First-principles data

Within r2SCAN on HSE06 geometries, a silver-on-indium substitution in c-In2O3 (charge -1, spin 1/2, on the In site with 6 O at a mean 2.19 Å, about C2 symmetry, nucleus: In with 6 O at 2.14 to 2.24 Å, 3.77 Å from the atom with the most spin, mean of 2 alike) (remark: the isotropic part lacks core polarization) is found to have an isotropic ¹¹⁵In hyperfine coupling a of -15.5 MHz and an axial ¹¹⁵In hyperfine coupling b (A∥ = a + 2b) of 1.62 MHz. A hydrogen interstitial defect paired with a silicon-on-indium substitution in zincblende InP (charge +1, spin 1/2, about C3v symmetry, nucleus: In with 4 P at 2.55 to 2.56 Å, 6.23 Å from the atom with the most spin, mean of 3 alike) was studied in r2SCAN on HSE06 geometries (remark: this charge is never the stable one; the isotropic part lacks core polarization; in a test radical the isotropic part was over 25% off the all-electron value), where its isotropic ¹¹⁵In hyperfine coupling a equals 31.3 MHz and its axial ¹¹⁵In hyperfine coupling b (A∥ = a + 2b) equals 2.18 MHz.